Task: estimate the r²SCAN+rVV10 result for a Cl atom (bonded to P, and to Ni of the surface; one of 2 alike) of intact adsorbed PCl3 on clean NiSi(010) slab (Miller indices referred to the Pnma cell with b shortest) (surface coverage 0.89 nm⁻²) (remark: the thin slab distorts; the surface is metastable, as it has a lower form; at best metastable, as a reacted form is lower).
Answer: bond length d(Cl-P) 2.34 Å, interatomic distance of the Cl-Ni bond (adsorbate to substrate) 2.27 Å and vertical distance above the highest heavy atom of the adsorbate-free surface 2.1 Å

Q: What does DFT (r2SCAN) give for N on Ge's site next to Sn on Ge's site in diamond-cubic Ge (Fd-3m) (net spin 0 μB at charge +1 and 1 μB at charge 0) (remark: depends on the cell's size; such values missed their lab check)?
A: The Franck–Condon energy EFC in final charge state +1, from the ground-state geometry of initial charge state 0 is 0.03 eV, the dimensionless Huang–Rhys coupling constant S for the defect relaxing in charge state +1 from its charge 0 geometry is 1.5, the effective phonon energy ħΩ in charge state +1, along the +1/0 configuration coordinate is 18 meV, the Franck–Condon energy EFC in final charge state 0, from the ground-state geometry of initial charge state +1 is 0.03 eV, the dimensionless Huang–Rhys coupling constant S for the defect relaxing in charge state 0 from its charge +1 geometry is 1.4 and the effective phonon energy ħΩ in charge state 0, along the +1/0 configuration coordinate is 18 meV.

Q: What does RPBE//rev-vdW-DF2 give for the decomposition of chemisorbed or physisorbed Al(C₂H₅)₃F to surface-bound Al(C₂H₅)₃ and F on Al/Ru-terminated RuAl(110) (remark: a bond is so stretched that an adsorbate may be little more than its pieces)?
A: The activation energy from the adsorbed reactant is 0.21 eV.

Q: What does HSE06 on r²SCAN geometries give for an O atom (bonded to 1 In and 2 Zn at 1.90 to 2.07 Å) in amorphous multicomponent oxide with In, Ga and Zn cations in a mole ratio of 2:3:1 (non-defective cell, melt-quench realization 8) (remark: such values missed their lab check; a learned potential made the glass)?
A: The ¹⁷O QCC (C_Q) is 5.89 MHz.

Q: What does HISS give for a Si vacancy near the HfO₂/Si(001) interface (0.3 Å into the Si from interface 2, the lower (001) face of Si against HfO2, at a site bonded to 2 O + 2 Si) (remark: one site in one model; the defect moves or rebonds away from this site; includes a wider rearrangement of the stack; the same calculation in HSE06 missed its lab check)?
A: The effective Hubbard correlation energy U of the defect at charge +1 is -2.30 eV and the effective Hubbard correlation energy U of the defect at charge 0 is 2.44 eV.

Task: estimate the r²SCAN+rVV10 result for a gain peak (mostly the symmetric N-H stretch of hydrogen-bonded NH2 bonded to Si) in the infrared difference spectrum (after less before, reacting groups only, field normal to the surface, 20 cm-1 line width) of the step N-H* + HfCl4 → N-HfCl3* + HCl on amorphous Si₃N₄ with surface NH₂ (4.3 nm⁻²) and NH (4.3 nm⁻²) (computational cell 1.2 nm² in area) (remark: such values missed their lab check in r2SCAN+rVV10; one small patch, and a learned potential made the glass; the product may have lower forms).
Answer: harm. freq. 3494 1/cm

Task: estimate the DFT (r2SCAN) result for an O atom (bonded to 2 In and 1 Zn; to 3 In and 1 Zn without the defect; 2.12 Å from the defect) at interstitial H (charge +1; as a hydroxyl; nearest metals In at 2.6 Å, In at 2.6 Å, In at 2.8 Å, Zn at 2.9 Å and Zn at 3.1 Å) in amorphous InZnO_x (In/Zn = 1/1) (remark: not checked against measurements; a learned potential made the glass; without the cell's charged background, about 0.2 eV higher per unit of positive charge; with the core hole its sign may differ).
Answer: ΔEB(O 1s, initial state) with respect to the pristine-film O average -0.35 eV and ΔEB(O 1s, initial state) with respect to the same site in the defect-free cell -0.26 eV

Q: What does r²SCAN+rVV10 give for a bilayer of HfSSe (Se-Hf-S from the bottom) on HfS2 in AbC AcB stacking (sites lettered from the bottom, anions in capitals, strained to a common lattice) (remark: not checked against measurements)?
A: The vertical separation between the closest atomic planes of neighboring layers is 3.147 Å, the electrostatic potential of the top vacuum region relative to the bottom one is 76.9 mV, the interlayer shear phonon frequency with the layers treated as rigid is 13.2 1/cm, the interlayer breathing mode of rigid layers is 29.6 1/cm and the electron transfer between the layers (positive when the upper layer gains electrons) is -1.16 ×10¹² cm⁻².

Q: What does RPBE//r²SCAN+rVV10 give for the etch step (*O)3Si(OH) + HF(g) + HF(g) → (*O)3SiF + HF(g) + H2O(g) (HF replacing OH, with a second HF as the proton's relay) on hydroxylated (101) surface of α-cristobalite SiO₂ with 4.9 single silanol groups nm⁻² (periodic surface cell, 1.63 nm² in area) (remark: not checked against measurements)?
A: The combined adsorption energy of the two reactant molecules before reaction (negative = exothermic) is -0.78 eV.

Task: estimate the r²SCAN+rVV10 with HSE06 band edges result for the Feᵢ defect in rhombohedral Bi₂Se₃ (under the most favourable growth conditions for the dopant, Δμ_Fe = -0.05 eV relative to the elemental phase) (remark: a lower state may be missing; not checked against measurements).
Answer: E_f(q = +3, EF = E_VBM) -0.80 eV, E_f(q = +2, EF = E_VBM) -0.38 eV and formation energy with the Fermi level at midgap 0.42 eV

Q: What does one-shot HSE06 on r²SCAN+rVV10 orbitals and geometries give for a freestanding rutile-type TiO₂ (P42/mnm) nanosheet with (110) faces and a thickness of 6 cation layers (2×1 cell, bare, 1 Zn on Ti sites and 1 O vacancy per 38 Å² cell, dopants in the middle layers) (remark: not checked against measurements; the k-mesh can miss a band edge)?
A: The IE (higher-E_vac face) is 8.44 eV and the ionization energy of the surface with the lower vacuum level is 8.14 eV.

Task: estimate the hybrid DFT (HSE06) result for C interstitial (C_i) near the interface, nitrided SiO₂ on 4H-SiC polar faces (0.6 Å into the amorphous SiO2 from interface 2, the C face, (000-1), of 4H-SiC against nitrided SiO2, bonded to 1 C + 3 Si at charge +2, bonded to 1 C + 2 Si at charge -4) (remark: one site in one model; includes a wider rearrangement of the stack; its depth differs with its charge; this method missed its lab check; includes rebonding).
Answer: mass-weighted distortion ΔQ (+2/0) 7.0 amu^½ Å

Q: What does hybrid DFT (HSE06) give for N_O near the a-Al₂O₃/a-InGa₃Zn₂O₈ interface (1.2 Å into the amorphous Al2O3 from interface 1, at a site bonded to 2 Al + 1 Ga, Fermi level at the VBM of amorphous InGa3Zn2O8, against N2 molecules and O2 molecules) (remark: one site in one model; includes a wider rearrangement of the stack; not converged with the cell's size; not checked against measurements)?
A: The formation energy (q = +5) is -2.61 eV.

Task: estimate the ωB97M-V/SMD//B3LYP-D4 with 12 explicit outer waters result for [Ca(HSO₄)(H₂O)₇]⁺ in aqueous solution (square antiprismatic, singlet, ligand bound by 1 sulfuryl O, protonated at sulfuryl O; ligand, in any protonation state: sulfate).
Answer: total IAO charge of the explicit outer hydration shell 0.40 e

Task: estimate the HSE06 on r²SCAN+rVV10 geometries result for vacancy-compensated Na-substituted B1-ZnO (dopant cation fraction 4.17%, 2.08% of O sites empty) (fully relaxed, single Zn₄₆Na₂O₄₇ SQS) (remark: this method missed its lab check).
Answer: theoretical E_gap (counting any defect levels) 2.41 eV

Task: estimate the HSE06 on r²SCAN geometries result for a Zn atom (bonded to 4 O at 1.85 to 2.14 Å) in amorphous InGaZnO4 (cooled at 3 K/ps) (defect-free, quenched sample 6) (remark: such values missed their lab check; a learned potential made the glass).
Answer: C_Q(⁶⁷Zn) 34.1 MHz

Q: What does HSE06 (partly with r²SCAN force constants) + T-matrix and Boltzmann transport give for the Nb_Ga defect in zinc-blende GaAs (charge state +1, 1 unpaired electron, free-carrier scattering neglected, defect concentration 1 × 10²⁰ cm⁻³) (remark: the same calculation in r2SCAN missed its lab check on dopants that give free carriers; leaves out scattering by the defect's spin or reorientation; from a small supercell, whose images affect the defect strongly)?
A: The lattice thermal conductivity at 300 K with defect scattering from the mass difference only is 43.7 W/mK.

Q: What does B3LYP-D4/C-PCM with no outer waters give for the neutral complex [CuF₃(H₂O)₃] in water (triplet state, octahedral geometry)?
A: The harmonic wavenumber of the highest-frequency mode is 3796 1/cm.

Q: What does PBEsol on HSE06 geometries give for the Sn_Ge–V_Si pair in zinc-blende SiGe (F-43m) (an ordered alloy, charge 0, spin 1, about C3v symmetry, nucleus: Si with 4 Ge at 2.40 Å, 6.09 Å from the atom with the most spin, mean of 6 alike) (remark: the ground state is unsure; probably depends on the cell's size; the isotropic part lacks core polarization)?
A: The ²⁹Si Fermi contact term is -2.76 MHz and the ²⁹Si anisotropic HFCC A_aniso (A∥ = A_iso + 2A_aniso) is -0.82 MHz.

Q: What does r²SCAN on HSE06 geometries give for the S_O defect in baddeleyite (ZrO₂) (charge -1, spin 1/2, on the O site with 3 Zr at a mean 2.09 Å, about C1 symmetry, nucleus: S with 4 Zr at 2.39 to 3.07 Å and 2 O at 2.69 to 2.72 Å, part of the defect, 2.42 Å from the atom with the most spin)?
A: The ³³S quadrupolar coupling constant CQ is -7.10 MHz and the net spin within the atom's Voronoi cell is 0.012 electrons.

Q: What does r²SCAN+rVV10 give for non-polar orthorhombic (Pbcn) Hf0.5Zr0.5O2 with Se on 6.25% of the anion sites (fully relaxed, single Hf₁₆Zr₁₆O₆₀Se₄ SQS) (remark: not checked against measurements)?
A: The energy relative to the polar o-phase (Pca2_1) is 5.4 meV per formula unit.

Task: estimate the PBEsol on HSE06 geometries result for N on C's site next to S on C's site in C (Fd-3m) (charge +2, spin 1/2, about C3v symmetry, nucleus: C with 1 N at 1.49 Å and 3 C at 1.52 to 1.56 Å, 1.49 Å from the atom with the most spin, mean of 3 alike).
Answer: ¹³C Fermi contact term a -2.24 MHz, dipolar part of the ¹³C hyperfine interaction, (A∥ − A_iso)/2 1.19 MHz and net spin within the atom's Voronoi cell -0.001 electrons

Task: estimate the r²SCAN+rVV10 result for a neutral Mg atom on Ga's site in H-covered GaP(001)-2×2 (one H on each dimer, 1.18 nm² cell).
Answer: mean distance from Mg in the second atomic layer to its bonded host neighbours 2.55 Å, average magnesium–host bond distance in the fourth atomic layer 2.51 Å, d_avg of the Mg–host bonds with Mg in atomic layer 6 2.47 Å, mean length of the Mg atom's bonds to the host (in the eighth atomic layer) 2.47 Å and mean length of the Mg atom's bonds to the host (in the tenth atomic layer) 2.46 Å

Q: What does DFT (r2SCAN) give for the N_O–Ti_In pair in bixbyite In₂O₃ (lowest-energy configuration for each charge state) (remark: not checked against measurements)?
A: The lowest eigenvalue of the elastic dipole tensor in charge state 0 (positive for lattice expansion) is -7.2 eV, the middle principal value of the elastic dipole tensor Pij at q = 0 (positive = expands the crystal) is -6.8 eV and the largest eigenvalue of the defect force-dipole tensor at charge 0 (positive when the defect expands the lattice) is -6.2 eV.

Q: What does DFT (r2SCAN) give for an O atom (bonded to 3 Ga; to 4 Ga without the defect; 3.92 Å from the defect) at interstitial H (charge -1; as H on metal; nearest metals Ga at 1.6 Å, Ga at 1.9 Å, Ga at 2.9 Å, Ga at 3.0 Å and Ga at 3.4 Å) in Ga₂O₃ in the amorphous state (remark: such values missed their lab check; a learned potential made the glass; usually not the lowest form at this charge; includes a lasting rearrangement of the glass; the sign means little, as η is near 1)?
A: The ¹⁷O QCC (C_Q) is 3.82 MHz and the ηQ is 0.91.

Task: estimate the result of a mean-field microkinetic model on rev-vdW-DF2 (worse than guessing on published processes) for thermal ALD of CoAl on Al/Co-terminated CoAl(110) from CoCp2, then AlH(CH3)2 (doses: 10 Pa for 2 s then 100 Pa for 10 s, with 5 s purges) (remark: this model missed its lab check; the model has no sink for the precursor's carbon, so any that stays limits growth; no growth of CoAl, with solid C favoured; that may be false, as this functional puts deposition too far uphill).
Answer: net Al atom uptake per ALD cycle at 300 °C 0.0062 atoms/nm² and net Co atom uptake per ALD cycle at 300 °C 0.00 atoms/nm²

Task: estimate the DD-RSH-CAM result for the Niᵢ defect in quartz-type GeO₂ (remark: a lower state may be missing; a charge may not be stable; this method missed its lab check).
Answer: minimum stable charge q_min -1 e

Q: What does hybrid DFT (HSE06) give for a vacancy of Al in theta-Al2O3 (C2/m) (on the Al site with 4 O neighbours at a mean 1.77 Å, net spin 3 μB at charge +2 and 2 μB at charge +1) (remark: the same atoms are lower as another defect; the spin is unsure; such values missed their lab check)?
A: The effective phonon energy ħΩ in charge state +2, along the +2/+1 configuration coordinate is 48 meV, the Franck–Condon energy EFC in final charge state +1, from the ground-state geometry of initial charge state +2 is 1.61 eV, the dimensionless Huang–Rhys coupling constant S for the defect relaxing in charge state +1 from its charge +2 geometry is 27, the effective phonon energy ħΩ in charge state +1, along the +2/+1 configuration coordinate is 53 meV and the emission linewidth at 0 K for electron capture by the +2 charge state is 0.78 eV.

Q: What does DFT-PBEsol give for randomly distributed substitutional Ir on Ru sites in Ru (P6₃/mmc) (concentration of 6.2 per 100 host sites)?
A: The smallest nearest-neighbour separation between iridium atoms is 2.65 Å, the minimum interatomic distance r_min for Ir-Ru pairs is 2.63 Å and the smallest nearest-neighbour separation between ruthenium atoms is 2.60 Å.

Task: estimate the rev-vdW-DF2 result for subsurface interstitial F under the stepped Rh(211) surface (1.4 F atoms/nm², most stable site 2.15 to 4.3 Å deep) (remark: metastable, as a structure with a displaced host atom lies lower).
Answer: maximum host-atom displacement 0.44 Å and E_strain(host) 2.79 eV

Task: estimate the DFT (r2SCAN) result for interstitial H near the interface of Si₃N₄ with GaN of either polarity (depth 2.7 Å in a-Si₃N₄ from interface 1 (Ga-face GaN (0001) against Si₃N₄), coordinated by 1 N at q = +2, by 1 Si at q = -1, EF = E_VBM(GaN), H₂-molecule reference) (remark: one site in one model; the H stays a proton, with its electrons on the stack's own atoms; not checked against measurements).
Answer: formation energy (q = 0) 0.73 eV

Q: What does HSE06 on r²SCAN geometries give for an O atom (bonded to 2 In and 1 Ga; 3.21 Å from the defect) at an O vacancy holding one H (charge -1; as H on metal; the missing O was bonded to 1 In and 2 Ga; nearest metals Ga at 1.7 Å, Ga at 1.9 Å, In at 1.9 Å, In at 3.2 Å and In at 3.3 Å) in amorphous InGaO_x (In/Ga = 2/1) (remark: such values missed their lab check; a learned potential made the glass; it may ionize in a larger cell; metals trap two of the electrons, and in HSE06 such forms are almost never as stable as charge +1)?
A: The ¹⁷O QCC (C_Q) is 5.21 MHz.